Computed values

The band of the symmetric C-H stretch of CH3 bonded to C (3 modes per cell) at the reacting site after the step O-H* + Hf(NEtMe)4 → O-Hf(NEtMe)3* + HNEtMe on fully passivated Si(100)-2×1 with one OH on each dimer atom along one side of the row and one H on each along the other (A_cell = 1.2 nm²) was studied in PBEsol (remark: not checked against measurements; the product may have lower forms; rough, from few k-points), where its integrated IR absorption intensity per cell, summed over both in-plane polarisations equals 59 km/mol.

Within PBEsol, vacancy-compensated Sr-doped Pca2₁ HfO₂, Sr on 3.12% of cation sites and vacancies on 1.56% of O sites (film orientation (001), biaxial strain -2%, one Hf₃₁SrO₆₃ SQS, switching path: uniform, via tetragonal) (remark: the same calculation in r2SCAN+rVV10 missed its lab check; the tetragonal structure is distorted; real films switch at far lower fields) is found to have an ideal coercive field from the steepest point of the switching energy profile, forward of 19.3 MV/cm and an intrinsic coercive field for backward switching, from the steepest slope of the energy path of 10.0 MV/cm.

Within PBE0-D3(BJ)//ωB97X-D3(BJ), the gas-phase dissociative electron attachment e⁻ + Si(NH2)(NMe2) → Si(NH2) + NMe2⁻ (remark: not checked against measurements) is found to have a thermochemical onset at 0 K of 3.19 eV.

An O atom (bonded to 1 In and 2 Ga; 2.62 Å from the defect) at interstitial H (charge -1; as H on metal; nearest metals Ga at 1.6 Å, Zn at 2.5 Å, Zn at 2.8 Å, Ga at 3.1 Å and Ga at 3.2 Å) in amorphous InGaZnO₄ generated with a cooling rate of 270 K/ps was studied in LAK on r2SCAN geometries (remark: such values missed their lab check; a learned potential made the glass; usually not the lowest form at this charge; the sign means little, as η is near 1), where its nuclear quadrupole coupling constant C_Q of ¹⁷O equals 5.69 MHz.

Within PBE0-D3(BJ)//ωB97X-D3(BJ), gaseous Ir(NH2NH)F5 (remark: spin-contaminated; strong spin-orbit coupling is left out) is found to have an energy of the quartet relative to the doublet of 47.5 kJ/mol.

the gas-phase dissociation SiCl2(OtBu) → SiCl(OtBu) + Cl was studied in B2GP-PLYP-D3(BJ)//ωB97X-D3(BJ) (remark: not checked against measurements), where its BDE at 0 K equals 2.73 eV.

a 3-layer stack of InSe in AbbA CaaC AccA stacking (sites lettered from the bottom, anions in capitals) was studied in rev-vdW-DF2 (remark: not checked against measurements), where its interlayer gap d between layers 1 and 2 from the bottom, measured between facing atomic planes equals 3.003 angstrom and its interlayer gap d between layers 2 and 3 from the bottom, measured between facing atomic planes equals 3.076 angstrom.

Within optB86b-vdW on r2SCAN geometries, Zn diffusion by exchange with a vacancy in pentatitanium trisilicide in P6₃/mcm, hexagonal (occupying the Ti lattice site, associated with a missing Ti atom) (remark: the same calculation in r2SCAN missed its lab check) is found to have a diffusion activation energy at constant vacancy concentration of 2.21 eV.